compound  symmetry  method  number of electrons in occupied 5p states per I atom  I 5p-band center vs. VBM (occupied states) [eV]
monoclinic SrCa2I6  #12  r2SCAN+rVV10  5.7  -1.27